First-principles data

Task: estimate the r2SCAN+rVV10 result for a surface Ir atom (bonded to 9 Ir, and to N of the adsorbate; 0.1 Å above the adsorbate-free surface's top heavy atom; one of 2 alike) beside intact adsorbed Sn(NMe2)4 on pristine iridium (111) substrate (θ = 0.98 nm⁻²) (remark: partly dissociated, with a bond stretched by over 18%; at best metastable, as a reacted form is lower).
Answer: minimum bond distance r_min(Ir–Ir) 2.70 Å, Ir-Ir bond length (max) 2.78 Å and Ir–N(ads) bond length 2.11 Å